Computed values

an O vacancy with added N near the interface of amorphous HfO2 on amorphous InGa3Zn2O8 (0.1 Å into the amorphous HfO2 from interface 2) was studied in r²SCAN (remark: one site in one model; one charge is only metastable; the glass itself may hold the carrier; includes a wider rearrangement of the stack; the same calculation in HSE06 missed its lab check), where its thermodynamic transition level ε(+1/0) relative to the valence band maximum of amorphous InGa3Zn2O8 equals 1.93 eV.
Within HSE, a Ga vacancy with added 3 H near the interface of amorphous Al2O3 on amorphous InGa3Zn2O8 (2.2 Å into the amorphous InGa3Zn2O8 from interface 1) (remark: one site in one model; a metastable level; the glass itself may hold the carrier; includes a wider rearrangement of the stack; this method missed its lab check) is found to have a thermodynamic transition level ε(+1/0) relative to the valence band maximum of amorphous InGa3Zn2O8 of 0.55 eV.